Calculated properties

| Compound | Symmetry | System | Method | Remark | Result |
|---|---|---|---|---|---|
| AlH(CH₃)₂/Al-terminated Al₃Ti(110) with an F precoverage of 15.0 nm⁻² | - | lateral cell area: 1.4 nm² | r²SCAN+rVV10//rev-vdW-DF2 | the same calculation in rev-vdW-DF2 missed its lab check on clean surfaces; the surface itself rearranges; an adsorbed state may be short-lived; the layer has a lower arrangement that the search missed; may include a further rebuilding of the surface; it binds differently on the clean surface | adsorption energy penalty vs. the clean surface (positive = weaker binding) 0.56 eV |
| α-gallium mononitride | - | As–Ca complex (As_{N}–Ca_{Ga}), charge +2, spin 1/2, about C1 symmetry, nucleus: N with 4 Ga at 1.94 to 1.97 Å, 3.28 Å from the atom with the most spin | HSE | - | ¹⁴N A-tensor eigenvalue of smallest magnitude 6.00 MHz; intermediate-magnitude principal value of the ¹⁴N hyperfine tensor 6.03 MHz; largest-magnitude principal value of the ¹⁴N hyperfine tensor 16.2 MHz; part of the ¹⁴N hyperfine constant a_iso due to core-electron spin polarization -3.36 MHz |
| zircon-type ZrSiO₄ | - | substitutional La impurity at the Zr site (La_{Zr}), charge +1, spin 1, about C1 symmetry, nucleus: Si with 4 O at 1.60 to 1.65 Å, 1.65 Å from the atom with the most spin | r²SCAN on HSE06 geometries | the defect's images may have set the spin's place | spin density integrated over the atom's Voronoi cell -0.009 electrons |
| magnesium monoxide (MgO) | Fm3̄m | B–Sc complex (B_{Mg}–Sc_{Mg}), charge -1, spin 1/2, about Cs symmetry, nucleus: Mg with 6 O at 2.05 to 2.12 Å, 3.31 Å from the atom with the most spin | PBEsol on HSE06 geometries | - | e²qQ/h for ²⁵Mg -0.49 MHz; spin density integrated over the atom's Voronoi cell 0.007 electrons |